DFT results

Ca$_{17}$HgSb$_6$(BO$_3$)$_6$ (P31m), (10-10) facet; r²SCAN; surface energy: 1.00 J/m²
BaIr$_8$Ga$_6$Bi$_2$ (P4/mmm); r²SCAN; formation energy: -0.40 eV per atom